Simulation summary

Calculations on the (11-20) surface of CoCu2 (space group P-3m1) (3.7 Å film) with PBEsol yield a surface energy σ of 2.19 J/m^2.
With SevenNet-l3i5 (machine-learned potential), we obtain for the (11-20) surface of CoMnN2 (space group R3m) (7.4 Å film) a surface energy σ of 1.09 J/m^2.
Calculations on the (110) surface of rock-salt ScN (space group Fm-3m) (12.8 Å film) with PBEsol (remark: doubtful: it includes the strain energy of another functional's geometry) yield a surface energy σ of 2.85 J/m^2.
With PBE, we obtain for the (001) alpha-cristobalite GeO2 surface (7.3 Å film) a surface energy σ of 1.36 J/m^2.
With r2SCAN+rVV10, we obtain for the (001) surface of MoPt2-type VPt2 (space group Immm) (16.9 Å film) (remark: doubtful: it includes the strain energy of another functional's geometry) a surface energy σ of 2.80 J/m^2.
With PBEsol, we obtain for the (010) ordered Hf0.5Ti0.5O2 surface (space group P21212) (10.1 Å film) a surface energy σ of 1.30 J/m^2.
With MACE-MPA-0 (machine-learned potential), we obtain for the (010) ordered Mg0.8Zn0.2O surface (space group Immm) (4.2 Å film) a surface energy σ of 0.73 J/m^2.
With PBEsol, we obtain for the (11-20) NiFe surface (space group P-6m2) (6.2 Å film) a surface energy σ of 2.62 J/m^2.
Calculations on the (001) surface of In2WO6 (space group P42/mnm) (14.5 Å film) with PBE yield a surface energy σ of 1.10 J/m^2.
With PET-OMAD-S (machine-learned potential), we obtain for the (100) TiPtSiGe surface (space group Pmn21) (7.2 Å film) a surface energy σ of 1.61 J/m^2.
Calculations on the (11-20) TaSiC2 surface (space group R3m) (4.8 Å film) with r²SCAN (remark: doubtful: it includes the strain energy of another functional's geometry) yield a surface energy σ of 2.06 J/m^2.
Calculations on the (0001) rhombohedral YOF surface (space group R-3m) (6.3 Å film) with PET-OMAD-S (machine-learned potential) yield a surface energy σ of 1.11 J/m^2.
With PBE, we obtain for the (100) YAlGe surface (space group Cmcm) (8.1 Å film) a surface energy σ of 1.13 J/m^2.
Calculations on the (101) CuAl2-type Zr2Ni surface (8.2 Å film) with PBE yield a surface energy σ of 1.74 J/m^2.
Calculations on the (110) Cu surface (8.8 Å film) with PET-OMAD-S (machine-learned potential) yield a surface energy σ of 1.97 J/m^2. In experiments on Cu (Fm-3m), the mean surface energy is 1.725 J/m² (crystal-vapor).
Calculations on the (10-10) hexagonal ZnS surface (6.6 Å film) with WC yield a surface energy σ of 0.54 J/m^2.
With LDA, we obtain for the (110) FeCoNi2B2 surface (space group Fmm2) (7.3 Å film) (remark: doubtful: it includes the strain energy of another functional's geometry) a surface energy σ of 3.06 J/m^2.
With MACE-MPA-0 (machine-learned potential), we obtain for the (100) surface of TiNbO4 (space group P-421m) (7.2 Å film) a surface energy σ of 0.65 J/m^2.
Calculations on the (11-20) surface of HfN (space group P63mc) (8.6 Å film) with PBEsol yield a surface energy σ of 1.35 J/m^2.
With PBEsol, we obtain for the (010) ordered In0.25Ga0.75As0.75Sb0.25 surface (space group Cm) (4.2 Å film) a surface energy σ of 0.46 J/m^2.
With LDA, we obtain for the (100) ordered Zr0.5Ti0.5Si surface (space group Pmn21) (5.6 Å film) (remark: doubtful: it includes the strain energy of another functional's geometry) a surface energy σ of 2.18 J/m^2.
Calculations on the (10-10) surface of InScO3 (space group P63/mmc) (9.0 Å film) with LDA (remark: doubtful: it includes the strain energy of another functional's geometry) yield a surface energy σ of 1.36 J/m^2.
Calculations on the (11-20) Al2NP surface (space group P3m1) (12.2 Å film) with MACE-MPA-0 (machine-learned potential) yield a surface energy σ of 0.48 J/m^2.
Calculations on the (100) surface of Sr2HfTiO6 (space group I4/m) (5.6 Å film) with PBE (remark: doubtful: it includes the strain energy of another functional's geometry) yield a surface energy σ of 0.97 J/m^2.
With PET-OMAD-S (machine-learned potential), we obtain for the (11-20) ordered Mg0.5Zn0.5O surface (space group P3m1) (9.8 Å film) a surface energy σ of 1.25 J/m^2.
With PBEsol, we obtain for the (100) ordered PtGe0.5Si0.5 surface (space group Pmma) (7.3 Å film) a surface energy σ of 0.86 J/m^2.
Calculations on the (100) surface of MgTaNbO6 (space group P-421m) (7.1 Å film) with vdW-DF-cx (remark: doubtful: it includes the strain energy of another functional's geometry) yield a surface energy σ of 1.35 J/m^2.
With LDA, we obtain for the (11-20) K2Sn2CTe surface (space group P3m1) (5.7 Å film) (remark: doubtful: it includes the strain energy of another functional's geometry) a surface energy σ of 0.24 J/m^2.
Calculations on the (010) ordered Sr0.5Ca0.5H2 surface (space group Pmc21) (13.9 Å film) with PET-MAD-S 1.6 (machine-learned potential) yield a surface energy σ of 0.66 J/m^2.
Calculations on the (11-20) GaAlNAs surface (space group P3m1) (3.6 Å film) with optB88-vdW yield a surface energy σ of 0.27 J/m^2.
Calculations on the (0001) Mn3Ir surface (space group P63/mmc) (4.0 Å film) with PBEsol (remark: doubtful) yield a surface energy σ of 2.94 J/m^2.
Calculations on the (111) L12 Ni3Fe surface (space group Pm-3m) (4.1 Å film) with PET-OMat-S (machine-learned potential) yield a surface energy σ of 2.05 J/m^2.